{"formula": "Sc3GaP4", "sg": "Cm", "xc": "vdW-DF-cx", "calculated energy gap [eV]": 1.31}
{"formula": "WSeTe", "case": "two-dimensional structure, both in-plane lattice constants changed by +2.4%", "xc": "GGA-PBEsol", "calculated energy gap [eV]": 1.03}
{"formula": "CdSnO2", "case": "two-dimensional structure, keeping the PbSnO2 lattice", "xc": "HSE06@PBE", "calculated energy gap [eV]": 1.87}
{"formula": "Zr2WMo3N6", "sg": "P3m1", "case": "biaxially strained by +1% in the (11-20) plane", "xc": "GGA-PBEsol", "calculated energy gap [eV]": 0.00}
{"formula": "MnPd2Li", "sg": "Fm-3m", "case": "keeping the MnPd2Sb lattice", "xc": "GGA-PBEsol", "calculated energy gap [eV]": 0.00}
{"formula": "19H-carborundum", "measured": "SiC (6H): band gap 3.0 eV (approximate value)", "xc": "r²SCAN", "calculated energy gap [eV]": 2.36}
{"formula": "magnesium monosulfide", "sg": "P63mc", "xc": "HSE06@PBE", "calculated energy gap [eV]": 4.50}
{"formula": "RbLi3O2", "sg": "P-3m1", "xc": "LDA", "calculated energy gap [eV]": 1.77}